Simulation summary

LaNi2Al2 (P4/nmm, No. 129) was studied in r2SCAN, where its average net Bader charge per La atom equals 1.45 e, its average net Bader charge per Ni atom equals -1.91 e and its average net Bader charge per Al atom equals 1.19 e.

CoGe13Si17P (P1, No. 1) was studied in r2SCAN, where its nearest-neighbour bond length d(Ge–Si) equals 2.38 angstrom.

Within r2SCAN+rVV10, FrAgCl2 (Cmcm, No. 63) is found to have a mh* along c of 0.60 m0 and a hole effective mass along the a axis of 3.2 m0.

La3AuN (Ima2) was studied in r2SCAN+rVV10, where its color coordinate L* equals 76, its CIELAB a* equals -3, its CIELAB b* equals 10 and its C*ab equals 10.

Within r2SCAN+rVV10, RhZr2Te4 (C2/m, No. 12) is found to have a real part of the dielectric function at 633 nm of 0.33 and an ε2 at 633 nm of 13.

SrCuIn4 (Cmcm, No. 63) was studied in r2SCAN, where its modulus of rigidity equals 26.8 GPa, its Young's modulus equals 68.3 GPa, its Poisson coefficient equals 0.27, its density ρ equals 6.95 g/cm³, its K equals 50.3 GPa and its universal anisotropy index A^U equals 0.34.

Within r2SCAN with spin–orbit coupling, Cr2GeTe6 (P-31m, No. 162) is found to have a magnetocrystalline anisotropy K of -0.65 MJ/m³ and a magnetic anisotropy energy (MAE) of -0.48 meV per magnetic atom.

Within r2SCAN, RuIrZnGa (F-43m, No. 216) is found to have a mean atomic volume of 13.5 A^3/atom.

Within r2SCAN, ScNi2Sn (P63/mmc) is found to have an imaginary part of the interband dielectric function at 0.5 eV of 30, an imaginary part of the interband dielectric function at 0.75 eV of 25, an imaginary part of the interband dielectric function at 1 eV of 36, an imaginary part of the interband dielectric function at 1.25 eV of 25, an imaginary part of the interband dielectric function at 1.5 eV of 16 and an imaginary part of the interband dielectric function at 2 eV of 14.

Within r2SCAN+U, RbLaCu2F8 (I422, No. 97) is found to have a nearest-neighbour bond length d(Cu–F) of 1.89 angstrom, a nearest-neighbour bond length d(La–F) of 2.43 angstrom and a nearest-neighbour bond length d(Rb–F) of 2.78 angstrom.

Within r2SCAN+U, Tl2HgUI6 (P1, No. 1) is found to have a spontaneous magnetization of 0.047 T.

In experiments on Mg2SnS4 (orthorhombic, Pnma), the band gap is 2.05 eV (approximate). Mg2SnS4 (P4_122, No. 91) was studied in HSE06, where its computed lowest direct bandgap equals 2.56 eV, its computed band gap with SOC equals 2.47 eV and its computed lowest direct bandgap including spin-orbit interaction equals 2.55 eV.

Y2CuSi3 (P6/mmm, No. 191) was studied in r2SCAN, where its nearest-neighbour bond length d(Cu–Si) equals 2.25 angstrom and its nearest-neighbour bond length d(Y–Si) equals 3.06 angstrom.

MgPdO3 (R3c, No. 161) was studied in r2SCAN shifted to the HSE06 gap, where its computed absorption edge offset above Eg equals 0.17 eV, its energy at which direct absorption first reaches 10 per micrometre equals 2.58 eV, its α_direct at λ = 589 nm equals 0.00 per μm and its theoretical maximum power conversion efficiency of a 0.5 μm thick solar cell from direct absorption equals 16.1 %.

La2MgZnS5 (Cmc2_1, No. 36) was studied in r2SCAN, where its enthalpy of formation equals -1.97 eV atom⁻¹.

InTi5Te8 (C2/m, No. 12) was studied in r2SCAN+rVV10, where its zz component of the In electric-field-gradient tensor in its principal axis system equals -2.81 ×10²¹ V/m², its electric field gradient asymmetry η at the indium nucleus equals 0.26, its In quadrupolar coupling magnitude equals 52.4 MHz and its highest In NQR frequency equals 8.69 MHz.

Within r2SCAN, ScNiRhGa (F-43m, No. 216) is found to have a nearest-neighbour bond length d(Ni–Ga) of 2.65 angstrom, a nearest-neighbour bond length d(Sc–Ni) of 2.65 angstrom and a nearest-neighbour bond length d(Sc–Rh) of 2.65 angstrom.

Within r2SCAN, ScAg7 (Fm-3m, No. 225) is found to have a λ_dip (reflectance) of 600 nm and a dip reflectance of 64 %.

Mg5Au (Cmmm, No. 65) was studied in r2SCAN, where its N(EF) including spin-orbit coupling equals 0.30 per eV per atom.

Within r2SCAN, Ta5W (P4/mmm, No. 123) is found to have an absorption cross section per unit volume of a small sphere in water from 400 to 700 nm of 15 μm²/μm³ and an absorption cross section per unit volume of a small sphere in water from 700 to 1350 nm of 5.7 μm²/μm³.

Zr6AlSn (P-6m2, No. 187) was studied in r2SCAN, where its modulus of rigidity equals 31.7 GPa, its Young's modulus equals 86.4 GPa, its Poisson coefficient equals 0.36, its density ρ equals 6.62 g/cm³, its K equals 104 GPa and its universal anisotropy index A^U equals 2.4.

SrAg3Ga2 (C2/m, No. 12) was studied in r2SCAN, where its ωp equals 4.46 eV, its rms Fermi velocity ⟨v_F²⟩^(1/2) equals 6.11 ×10⁵ m/s, its bulk resistivity × electron mean free path equals 16.3 ×10⁻¹⁶ Ω m², its smallest intraband plasma frequency equals 3.82 eV, its ωp,max equals 5.10 eV and its resistivity scaling figure of merit ρλ for the best axis equals 13.2 ×10⁻¹⁶ Ω m².

Within r2SCAN, Ta4NbW4 (I4/mmm, No. 139) is found to have a Nb quadrupolar coupling magnitude of 2.43 MHz, a highest Nb NQR frequency of 0.405 MHz, a zz component of the W electric-field-gradient tensor in its principal axis system of 2.03 ×10²¹ V/m² and an electric field gradient asymmetry η at the tungsten nucleus of 0.67.

Hf6GeSb2 (P-62m) was studied in r2SCAN, where its λ_dip (reflectance) equals 390 nm and its dip reflectance equals 32 %.

Within r2SCAN+U+rVV10 shifted to the HSE06 gap, CsKMnCl4 (P21/m) is found to have a refractive index at 589 nm for light polarized along b of 1.66, a refractive index nearly perpendicular to (100) at a wavelength of 589 nm of 1.66 and a RI at 589 nm (10° from the c axis) of 1.68.

Within r2SCAN+U shifted to the HSE06 gap, RaCoTeO6 (C2, No. 5) is found to have an energy at which direct absorption first reaches 1 per micrometre of 3.17 eV, a computed absorption edge offset above Eg of 0.02 eV, an energy at which direct absorption first reaches 10 per micrometre of 3.47 eV, an α_direct at λ = 589 nm of 0.00 per μm and a theoretical maximum power conversion efficiency of a 0.5 μm thick solar cell from direct absorption of 2.9 %.

Cs2LuScS4 (P-3m1, No. 164) was studied in r2SCAN+rVV10 shifted to the HSE06 gap, where its zero-frequency electronic refractive index equals 2.23, its electronic part of the relative permittivity (εel) equals 4.98, its refractive index at a wavelength of 589 nm equals 2.34, its double refraction at long wavelengths equals 0.062, its optical anisotropy Δn (589 nm) equals 0.081 and its νd equals 15.

Within r2SCAN, Hf3Zr4Fe2 (P-1) is found to have a nearest-neighbour bond length d(Hf–Fe) of 2.54 angstrom, a nearest-neighbour Zr–Zr distance of 2.71 angstrom and a nearest-neighbour bond length d(Zr–Fe) of 2.76 angstrom.

Within r2SCAN+rVV10, C9H21Cl2N3OPt (P-1, No. 2) is found to have a nearest-neighbour bond length d(N–H) of 1.02 angstrom, a nearest-neighbour bond length d(H–C) of 1.09 angstrom, a nearest-neighbour bond length d(C–O) of 1.24 angstrom, a nearest-neighbour bond length d(N–C) of 1.34 angstrom, a nearest-neighbour bond length d(N–Pt) of 2.04 angstrom and a nearest-neighbour bond length d(Pt–Cl) of 2.33 angstrom.

Within r2SCAN, LiBa4W2N7 (P2/c) is found to have an enthalpy of formation of -1.10 eV atom⁻¹.

Within r2SCAN, V2RuRh (Amm2) (remark: metallic, and in good metals electrons carry most of the heat) is found to have a ratio of bulk to shear moduli (K/G) of 2.56, a longitudinal sound velocity vL of 6.29 km/s, a transverse wave speed cT of 3.19 km/s, a Debye velocity of 3.57 km/s, a Debye temp. of 447 K and a lower limit of lattice thermal conductivity of 1.2 W/m-K.

TaN (I41md) was studied in r2SCAN, where its average net Bader charge per Ta atom equals 1.66 e and its average net Bader charge per N atom equals -1.66 e.